SH/H-terminated Ge(100)-(2×1), one SH and one H per dimer, with the SH groups all on one side of the row, etch step (*Ge)2(*GeH)Ge(SH) + H2O(g) + H2O(g) → (*Ge)2(*GeH)Ge(OH) + H2O(g) + H2S(g) (H2O replacing SH, with a second H2O as the proton's relay), site Ge with starting Ge–S and Ge–Ge distances of 2.26 and 2.45, 2.46, 2.50 Å, cell 1.28 nm²
functional: r²SCAN+rVV10
Ge-O separation at the saddle point (bond formed in the reaction): 1.87 Å
O-H separation at the saddle point (bond formed in the reaction): 1.01 Å
S-H separation at the saddle point (bond formed in the reaction): 1.60 Å
O-H distance at the transition state, a bond that the reaction breaks, shorter of two: 1.26 Å
O-H distance at the transition state, a bond that the reaction breaks, longer of two: 1.61 Å
Ge-S separation at the saddle point (bond broken in the reaction): 2.76 Å